Simulation summary

ordered Hf0.5Zr0.5O2 (space group Cmmm), point defect Cr_i / r2SCAN with HSE06 band edges (remark: a lower state may be missing; such peaks were too low in GaN) / emission peak if radiative (hole capture at charge +2): 2.52 eV
diamond cubic silicon (space group Fd-3m), point defect Mo_i / r2SCAN with HSE06 band edges (remark: a lower state may be missing; such peaks were too low in GaN) / emission peak if radiative (electron capture at charge +1): 0.69 eV
alpha-alumina, point defect Cr_i / r2SCAN with HSE06 band edges (remark: a lower state may be missing; the guest may have taken a host atom's site; an unsure finite-size correction; such peaks were too low in GaN) / emission peak if radiative (electron capture at charge +3): 1.75 eV
4H-silicon carbide, point defect Fe_Si, at the 2b Wyckoff position with 4 C nearest neighbours, average distance 1.89 Å / r2SCAN with HSE06 band edges (remark: such peaks were too low in GaN; this method missed its lab check on levels) / emission peak if radiative (electron capture at charge +1): 2.00 eV
HfO2 (space group Pca21), Ce on Hf's site / r2SCAN with HSE06 band edges (remark: such peaks were too low in GaN; not checked against measurements) / emission peak if radiative (hole capture at charge -1): 2.79 eV
B-tantalum pentoxide, point defect P_O, site 8f (2 × Ta, mean bond length 1.92 Å) / r2SCAN with HSE06 band edges (remark: such peaks were too low in GaN; this method missed its lab check on levels) / emission peak if radiative (hole capture at charge -1): 2.47 eV
ceria (CeO2) (space group Fm-3m), interstitial Cr / r2SCAN with HSE06 band edges (remark: a lower state may be missing; an unsure finite-size correction; such peaks were too low in GaN) / emission peak if radiative (electron capture at charge +4): 1.45 eV
cubic yttrium oxide (space group Ia-3), point defect Au_i / r2SCAN with HSE06 band edges (remark: a lower state may be missing; the carriers may be the host's own; an unsure finite-size correction; such peaks were too low in GaN) / emission peak if radiative (electron capture at charge +3): 3.03 eV